Simulation summary

| compound | symmetry | system | theory | remark | result |
|---|---|---|---|---|---|
| monoclinic ordered PbHf$_{0.2}$Ti$_{0.8}$O$_3$ | #8 | neutral vacant lead site (site 4 of 5), supercell size: 25 atoms | PBEsol+U | doubtful | total magnetization of the cell 0.002 μB |
| trigonal ordered Sn$_{0.5}$Si$_{0.5}$C | #156 | substitutional bismuth impurity at the tin site (site 3 of 3), doped with 11.1% bismuth | DFT-PBEsol | - | total magnetization of the cell 0.967 μB; maximum spin magnetic moment on a single atom 0.232 μB |
| orthorhombic Cl2 Ni1 O2 Sn1 | #25 | neutral vacant nickel site, supercell size: 24 atoms | vdW-DF-cx | doubtful: the moment doesn't fit the electron count, so bands are partly filled on this k-mesh | total magnetization of the cell 3.333 μB; maximum spin magnetic moment on a single atom 1.440 μB |
| orthorhombic N3 P1 Ti1 | #38 | substitutional oxygen impurity at the nitrogen site (next to 1 P), 1 out of 18 | DFT-PBE | doubtful | total magnetization of the cell 0.331 μB; maximum spin magnetic moment on a single atom 0.046 μB |